First-principles data

compound  symmetry  case  theory  remark  result  experiment
Imm2 Cu2GeTe3(101) on Fm-3m Al(111)  -  -  r2SCAN+rVV10  -  work of separation 1.22 J/m²; shortest distance across 2.50 Å; contact potential 0.563 eV  -
CaCuGe2  Cmcm  (110) face  r²SCAN  -  work function 3.1 eV  -
film of hafnium digermanide on indium phosphide (001)  -  -  r2SCAN with HSE06 band edges  this method failed a lab check: a barrier's change between two contacts on one III–V crystal; this method failed a lab check: a barrier's change between two nitrides or other such compounds on Si or Ge  electron barrier 0.432 eV; hole barrier 0.904 eV  -
MgTi4N5  Immm  -  r²SCAN  -  energy of formation -1.8 eV/atom  -
tetragonal Ba2ZrO4(001) on top of tetragonal InGaAs2(001) [zincblende (100)]  -  -  r2SCAN+rVV10  -  work of separation 1.08 J/m²; shortest distance across 1.90 Å; interface dipole -2.92 eV  -
monoclinic SrBi2O4(100)/α-SrTa2O6(001)  -  -  r2SCAN+rVV10 with HSE06 band edges  -  valence offset (film less substrate) 0.438 eV; conduction offset (film less substrate) -0.832 eV  -
Pnma NiSi(001) on Cmcm InPO4(011)  -  -  r2SCAN+rVV10  this method failed a lab check: work of separation  work of separation 1.93 J/m²  -
InxGa1−xAs (x = 0.25)/InxGa1−xAs (x = 0.375), strained to GaAs (001)  -  -  HSE06 with spin–orbit coupling  -  electron barrier from the first layer into the second -0.0869 eV; hole barrier from the first layer into the second -0.0398 eV; calculated first layer's gap 0.950 eV; calculated second layer's gap 0.823 eV  -
tetragonal lead titanate (100) on top of trigonal lanthanum oxyselenide (01-11)  -  -  r2SCAN+rVV10  -  work of separation 1.50 J/m²; shortest distance across 1.95 Å; interface dipole 0.474 eV  -
trigonal magnesium antimonide (0001) on top of hexagonal lead iodide (0001) [4H polytype]  -  -  r2SCAN+rVV10  -  work of separation 0.289 J/m²; shortest distance across 3.08 Å; interface dipole 0.0322 eV  -
hexagonal LiPd(10-10) on top of cubic perovskite potassium magnesium hydride (100), lattice match 4  -  -  r2SCAN+rVV10  -  shortest distance across 1.75 Å  -
Sn(100) on LiF(001) (rock salt structure)  -  -  r2SCAN+rVV10  -  spacing 3.34 Å  -
trigonal Cs2PtC2(10-10) on top of rhombohedral indium fluoride (0001), lattice match 2  -  -  r2SCAN+rVV10  -  work of separation 0.642 J/m²; shortest distance across 2.55 Å; interface dipole -2.97 eV  -
face-centered cubic gold(100) on top of orthorhombic Na2PtO2(011), lattice match 4  -  -  r2SCAN+rVV10  this method failed a lab check: work of separation  work of separation 0.840 J/m²  -
P213 PtAl(100) on Fm-3m TaN(100)  -  -  r2SCAN+rVV10  -  work of separation 2.08 J/m²; shortest distance across 2.63 Å; contact potential 1.39 eV  -
tetragonal strontium molybdate (001)/monoclinic arsenic telluride (001)  -  -  r2SCAN+rVV10 with HSE06 band edges  -  valence offset (film less substrate) -3.29 eV; conduction offset (film less substrate) 1.23 eV  -
monolayer antimonene/nickel ditelluride  -  -  r2SCAN+rVV10  -  unrelaxed work of separation 0.302 J/m²; spacing 3.26 Å; work function of the contact 4.67 eV; change of vacuum level on adding the sheet -0.376 eV  -
lanthanum copper oxyselenide  P4/nmm  (001) face  r²SCAN  -  surface energy 0.7 J/m2  -
tetragonal zirconium dihydride (101) on top of face-centered cubic gold(111), lattice match 3  -  -  r2SCAN+rVV10  -  work of separation 2.26 J/m²; shortest distance across 2.14 Å; contact potential -1.40 eV  -
B2 TiCo  Pm-3m  (110) surface, no spin  r²SCAN  -  work function 4.1 eV  -
P-6m2 TaN(10-10) on Pnma GaO2H(100)  -  -  r2SCAN+rVV10 with HSE06 band edges  this method failed a lab check: a barrier's change between two metals on one substrate  electron barrier 2.10 eV; hole barrier 3.43 eV  -
cubic platinum diphosphide (100)/orthorhombic perovskite barium titanate (100)  -  -  r2SCAN+rVV10 with HSE06 band edges  -  valence offset (film less substrate) 2.59 eV; conduction offset (film less substrate) 0.827 eV  -
monolayer platinum diselenide/titanium(10-11)  -  -  r2SCAN+rVV10  the sheet didn't stay whole  unrelaxed work of separation 5.70 J/m²; spacing 1.47 Å; work function of the contact 4.24 eV; change of vacuum level on adding the sheet 0.904 eV  -
β-TeO3(0001) on top of hexagonal molybdenum diselenide (0001)  -  -  r2SCAN+rVV10  -  work of separation 0.770 J/m²; shortest distance across 1.67 Å; interface dipole 3.04 eV  -
rock-salt niobium nitride (100) on top of hexagonal copper scandium oxide (10-10)  -  -  r2SCAN+rVV10  -  shortest distance across 2.06 Å; interface dipole -0.620 eV  -
Hf4N3  R-3m  -  r²SCAN  -  energy given off on taking up solid Mg 0.00 eV per Mg atom; mass that the first step takes up as Mg 0.0 %  -
AlP/GaP on Al0.125Ga0.875P(110)  -  -  HSE06 with spin–orbit coupling  -  electron barrier from the first layer into the second 0.605 eV; hole barrier from the first layer into the second -0.588 eV; calculated first layer's gap 2.20 eV; calculated second layer's gap 2.22 eV  the interface of AlP with GaP (zincblende): valence band offset = 0.55 eV (GaP's edge is the higher)
3C-Ag(110)/cubic magnesium phosphide (110) contact, lattice match 2  -  -  r2SCAN+rVV10 with HSE06 band edges  this method failed a lab check: a barrier's change between two metals on one substrate  electron barrier 0.648 eV; hole barrier 1.58 eV  -
monoclinic CuAl(10-1)/cubic strontium oxide (100) contact  -  -  r2SCAN+rVV10 with HSE06 band edges  this method failed a lab check: a barrier's change between two metals on one substrate  electron barrier 1.32 eV; hole barrier 3.45 eV  -
orthorhombic magnesium heptaboride (001)/cubic zirconia(111)  -  -  r2SCAN+rVV10 with HSE06 band edges  -  valence offset (film less substrate) 1.90 eV; conduction offset (film less substrate) -0.942 eV  -
TiW4  C2/m  (201) face  r²SCAN  -  surface energy 3.5 J/m2  -
ordered Ga0.5Al0.5N  P3m1  -  r2SCAN+rVV10  -  density 4.77 g/cm³; energy above competing phases 8 meV/atom; cohesive energy 5.28 eV/atom  -